DFT results

ZrTiO₄ (zirconium titanate) (I-4m2, no. 119), under biaxial strain of -1% in the (001) plane by rigid-ion Morse (force field) => energy relative to the unstrained cell 3.338 meV/atom, mean in-plane stress, positive in tension -4.164 GPa
WMoSe₄, two-dimensional crystal, biaxial strain ε_∥ = +1% by Stillinger-Weber (force field) => energy relative to the unstrained cell 2.782 meV/atom, mean in-plane stress, positive in tension 1.392 N/m
RuNiSi₂ (P2₁, no. 4), ε_[001] = -1%, uniaxial by PBEsol => energy relative to the unstrained cell 1.044 meV/atom, uniaxial stress, positive in tension -2.689 GPa
CdHgSSe (R3m, no. 160), ε_[0001] = +0.8%, uniaxial by LAK => energy relative to the unstrained cell 0.342 meV/atom, uniaxial stress, positive in tension 0.525 GPa
CaIn₂Si₂ (P4mm, no. 99), under biaxial strain of +2% in the (001) plane by PBE+D3 => energy relative to the unstrained cell 6.262 meV/atom, mean in-plane stress, positive in tension 1.791 GPa
Ti2CN (R-3m), +1.5% uniaxial strain along [1-100] by GFN1-xTB (tight binding) => energy relative to the unstrained cell 2.287 meV/atom, uniaxial stress, positive in tension 4.625 GPa
rock salt sodium fluoride (Fm-3m, no. 225), under biaxial strain of -1% in the (111) plane by PBE => energy relative to the unstrained cell 1.023 meV/atom, mean in-plane stress, positive in tension -0.935 GPa
ScVC2 (R-3m), +1.5% biaxial strain in the (0001) plane by PET-MAD-S 1.6 (machine-learned potential) => energy relative to the unstrained cell 7.106 meV/atom, mean in-plane stress, positive in tension 7.114 GPa
WReS₄ (Cm, no. 8), (100)-plane biaxial strain: +3%, cell clamped out of plane by PBE+D3(BJ) => energy relative to the unstrained cell 18.53 meV/atom, mean in-plane stress, positive in tension 5.167 GPa
L12 Fe₃Ni, ε_[001] = -0.5%, uniaxial by MACE-MPA-0 (machine-learned potential) => energy relative to the unstrained cell 0.044 meV/atom, uniaxial stress, positive in tension -0.237 GPa
Ge₃Si (R-3m, no. 166), under biaxial strain of +0.5% in the (0001) plane by Tersoff (force field) => energy relative to the unstrained cell 0.662 meV/atom, mean in-plane stress, positive in tension 0.954 GPa
LaTaO4 (Cmc21), +2.4% biaxial strain in the (001) plane by WC => energy relative to the unstrained cell 10.95 meV/atom, mean in-plane stress, positive in tension 5.389 GPa